{"compound": "rhombohedral KOsF6", "space_group": "R-3", "system": "neutral F vacancy (V_F), 24-atom supercell", "method": "hybrid DFT (HSE06)", "calculated widest gap in the density of states around E_F [eV]": 1.693, "calculated HOMO-LUMO energy gap ΔE_HL [eV]": 1.693, "cell spin magnetic moment [μB]": 8, "largest single-site spin moment (m_max) [μB]": 1.478}
{"compound": "CaBi2O4", "space_group": "C2/m", "system": "(001) surface, 12.2 Å film", "method": "hybrid DFT (HSE06)", "specific surface energy [J/m^2]": 0.19}
{"compound": "alpha-Sr2VO4", "space_group": "I4/mmm", "system": "Nb substituting for V, 1 in 5", "method": "r2SCAN+rVV10", "mean density of states in a window of roughly ±0.4 eV centred on E_F [states/eV per atom]": 0.150, "spin polarization near E_F [%]": 95.52, "cell spin magnetic moment [μB]": 5, "largest single-site spin moment (m_max) [μB]": 1.000}
{"compound": "ZrPtSSe3", "space_group": "Pm", "method": "r2SCAN+D3(BJ)", "a-axis lattice constant [Å]": 5.957, "b lattice parameter [Å]": 3.704, "cell length c [Å]": 6.103}
{"compound": "(1 1 0)-oriented tetragonal BaAu2 surface", "space_group": "I4_1/amd", "system": "6.3-Å-thick slab", "method": "PET-OMat-S (machine-learned potential)", "specific surface energy [J/m^2]": 0.38}
{"compound": "(1 1 0)-oriented tetragonal Cs5HBr4 surface", "space_group": "I4/mmm", "system": "10.7-Å-thick slab", "method": "DFT (PBEsol)", "electron affinity (EA) [eV]": 1.14}
{"compound": "(1 0 0)-oriented tetragonal Fr5HF4 surface", "space_group": "I4/m", "system": "9.7-Å-thick slab", "method": "DFT (r2SCAN)", "specific surface energy [J/m^2]": 0.19}
{"compound": "Ge2S3Se", "space_group": "Cm", "system": "As substituting for Se, 1 in 6", "method": "HSE06+D3(BJ)", "calculated widest gap in the density of states around E_F [eV]": 1.988, "calculated HOMO-LUMO energy gap ΔE_HL [eV]": 1.988, "cell spin magnetic moment [μB]": 1, "largest single-site spin moment (m_max) [μB]": 0.458}
{"compound": "(1 0 0)-oriented tetragonal NiCu2Si surface", "space_group": "I-4m2", "system": "9.0-Å-thick slab", "method": "hybrid DFT (HSE06)", "mean density of states in a window of roughly ±0.2 eV centred on E_F [states/eV per atom]": 0.267}
{"compound": "L12 ScAl3", "space_group": "Pm-3m", "system": "neutral Sc vacancy (V_Sc), Sc-rich environment, 32 atoms per supercell", "method": "rSCAN", "remark": "doubtful: it includes the strain energy of another functional's geometry", "formation enthalpy [eV]": 2.58}
{"compound": "rhombohedral Sr2Rh3Sn", "space_group": "R-3m", "system": "Bi on the Sn site (Bi_Sn), 1 in every 4 substituted", "method": "hybrid DFT (HSE06)", "mean density of states in a window of roughly ±0.4 eV centred on E_F [states/eV per atom]": 0.400}
{"compound": "(1 0 0)-oriented tetragonal U2SbN2 surface", "space_group": "I4/mmm", "system": "7.6-Å-thick slab", "method": "DFT (PBEsol)", "specific surface energy [J/m^2]": 1.42}
{"compound": "cubic Li2CdGe", "space_group": "Fm-3m", "system": "neutral Li vacancy (V_Li), 32-atom supercell, referenced to the pure elements", "method": "DFT (r2SCAN)", "remark": "doubtful", "formation enthalpy [eV]": 0.94}
{"compound": "monoclinic Zn8SSe4Te3", "space_group": "Pm", "system": "neutral Te vacancy (V_Te) (site 2 of 3), 32-atom supercell, referenced to the pure elements", "method": "r2SCAN+SOC", "remark": "doubtful: it includes the strain energy of another functional's geometry", "formation enthalpy [eV]": 3.13}
{"compound": "trigonal Sc3C2", "space_group": "P-3m1", "system": "N on the C site (N_C), 1 in every 14 substituted", "method": "DFT (r2SCAN)", "a-axis lattice constant [Å]": 3.350, "cell length c [Å]": 8.436, "⟨d⟩ from the doped site to its 6 NNs [Å]": 2.295, "relative change in volume per atom [%]": -1.523}
{"compound": "monoclinic Rb2OsF2Br4", "space_group": "C2/m", "system": "Ta on the Os site (Ta_Os), 1 in every 4 substituted", "method": "r2SCAN+D3(BJ)-ATM", "cell spin magnetic moment [μB]": 6.991, "largest single-site spin moment (m_max) [μB]": 1.146}